DFT results

With HSE06+D3, we obtain for Ta3TeI4Br3 [P3m1, no. 156] a magnetic moment per atom of 0.00 μB/atom.